First-principles data

* Rb2ZrCl2I4 (C2/m), (001) surface, 19.2 Å film: r2SCAN valence band maximum below the vacuum level 5.8 eV